Simulation summary

compound & system & experiment & functional & remark & result \\
\hline
sphalerite-type CdTe & substitutional Cu on the Cd site, net spin 1 μB at charge 0 and 0 μB at charge -1 & CdTe (F-43m): defect level above the valence band 0.15 eV (for Cu, acceptor, photoluminescence), defect level above the valence band 146 meV (for Cu, acceptor) & r2SCAN meta-GGA & this method missed its lab check & (0/-) acceptor level above the valence band 0.23 eV; (0/-) acceptor level below the conduction band 0.94 eV \\
c-BN & B self-interstitial, net spin 0 μB at charge +1 and 1 μB at charge 0, in a metastable form at charge 0 & - & HISS & this method missed its lab check & (+/0) donor level above the valence band 5.06 eV; (+/0) donor level below the conduction band 1.59 eV \\